Calculated properties

r2SCAN with HSE06 band edges gives a Sn_Sb center in cubic Y3Cu3Sb4 in I-43d, no. 220 (optimal growth conditions for forming the defect) a formation energy at the VBM for charge state 0 of 1.19 eV and a formation energy at the VBM for charge state -1 of 1.20 eV.

r2SCAN with HSE06 band edges predicts that an I_i center in orthorhombic Li2(OH)I in Pnma, no. 62 (optimal growth conditions for forming the defect) has a formation energy at the VBM for charge state +1 of 0.68 eV, a formation energy at the VBM for charge state 0 of 2.33 eV and a formation energy at the VBM for charge state -1 of 4.30 eV.

r2SCAN with HSE06 band edges predicts that In vacancy in Sr2InTaO6 in I4/m (in the growth that favours it most) (remark: further charges may be stable; The perfect crystal gains by a distortion that a defect or a carrier set off in another calculation, so it is probably unstable at 0 K, and these numbers are for the undistorted form) has a formation energy at the VBM for charge state +1 of 3.03 eV, a formation energy at the VBM for charge state 0 of 4.82 eV, a formation energy at the VBM for charge state -1 of 6.78 eV and a formation energy at the VBM for charge state -3 of 9.10 eV.

r2SCAN with HSE06 band edges gives a Mg_Ga center in rhombohedral GaAlO3 in R32, no. 155 (optimal growth conditions for forming the defect) (remark: further charges may be stable) a formation energy at the VBM for charge state +1 of 2.08 eV, a formation energy at the VBM for charge state 0 of 1.93 eV and a formation energy at the VBM for charge state -1 of 3.25 eV.